First-principles data

crystal, symmetry, functional, result
BeCd5Te6, P3m1, DFT (r2SCAN), D_calc 5.573 g/cm3; average nearest-neighbor distance ⟨d_NN⟩ 2.743 Å; cell length a 4.519 Å; unit cell dimension c 22.52 Å; average of the 4 shortest interatomic distances from the Cd site 2.816 Å
AlPS₂Se₂, #1, DFT (r2SCAN), hole conductivity effective mass (directional harmonic mean) 0.955 m0; Hill shear modulus 16.28 GPa; VRH Young's modulus 39.91 GPa; VRH Poisson's ratio 0.226; longitudinal acoustic velocity (polycrystalline average) 3.839 km s⁻¹